[r2SCAN+rVV10] KCuZrCl6 in P-31c: m*_DOS (electrons) = 5.5 m_e, Nc at 300 K = 3.3e+20 cm^-3, energy difference between the first and second conduction bands = 0.00 eV, hole DOS effective mass = 39 m_e, effective density of states in the valence band at 300 K = 6.2e+21 cm^-3, VB1–VB2 splitting = 0.00 eV
[r2SCAN+rVV10] orthorhombic PbSrBa2S4 in Imma, orthorhombic: m*_DOS (electrons) = 0.52 m_e, Nc at 300 K = 9.5e+18 cm^-3, energy difference between the first and second conduction bands = 0.12 eV, hole effective mass mh* = 0.92 m_e, hole DOS effective mass = 1.8 m_e, effective density of states in the valence band at 300 K = 6.3e+19 cm^-3
[r2SCAN+U+rVV10] tetragonal MoCs2SCl5 in I4mm, tetragonal: m*_DOS (electrons) = 8.6 m_e, Nc at 300 K = 6.3e+20 cm^-3, gap to the next-higher conduction band in the same spin channel = 0.00 eV, hole effective mass mh* = 9.6 m_e, hole DOS effective mass = 6.6 m_e, effective density of states in the valence band at 300 K = 4.3e+20 cm^-3
[r2SCAN+rVV10] triclinic C18H20N2Se2 in P-1, triclinic: m*_DOS (electrons) = 3.9 m_e, Nc at 300 K = 1.9e+20 cm^-3, energy difference between the first and second conduction bands = 0.09 eV, hole effective mass mh* = 1.5 m_e, hole DOS effective mass = 2.0 m_e, effective density of states in the valence band at 300 K = 6.9e+19 cm^-3
[r2SCAN+rVV10] Sr2SI2 in R-3m: m*_DOS (electrons) = 3.2 m_e, Nc at 300 K = 1.4e+20 cm^-3, energy difference between the first and second conduction bands = 1.67 eV, hole effective mass mh* = 1.3 m_e, hole DOS effective mass = 1.8 m_e, effective density of states in the valence band at 300 K = 5.9e+19 cm^-3
[r2SCAN] monoclinic CoHC5O4 in C2/m, monoclinic: m*_DOS (electrons) = 0.88 m_e, Nc at 300 K = 2.1e+19 cm^-3, gap to the next-higher conduction band in the same spin channel = 0.35 eV, energy separation to the opposite-spin conduction band minimum = 0.25 eV, hole effective mass mh* = 7.7 m_e, hole DOS effective mass = 4.2 m_e
[r2SCAN+rVV10] RbTlAl2Cl8 in R-3: m*_DOS (electrons) = 0.71 m_e, Nc at 300 K = 1.5e+19 cm^-3, energy difference between the first and second conduction bands = 0.72 eV, hole effective mass mh* = 5.0 m_e, hole DOS effective mass = 10 m_e, effective density of states in the valence band at 300 K = 8.4e+20 cm^-3
[r2SCAN] hexagonal CrMg6N5 in P6_3/mcm, hexagonal: m*_DOS (electrons) = 25 m_e, Nc at 300 K = 3.1e+21 cm^-3, gap to the next-higher conduction band in the same spin channel = 0.08 eV, hole effective mass mh* = 45 m_e, hole DOS effective mass = 20 m_e, effective density of states in the valence band at 300 K = 2.3e+21 cm^-3